Within DFT (PBE), a 2D form of MoO<sub>3</sub> (+0.5% uniaxial strain in its plane, at right angles to a shortest lattice vector) is found to have an electron affinity of 6.5 eV.